First-principles data

Compound  Space group  System  Method  Remark  E_surf [J/m^2]
Cs2GeI4(100) surface  I4/mmm  8.7 Å thin film  LDA  doubtful: it includes the strain energy of another functional's geometry  0.23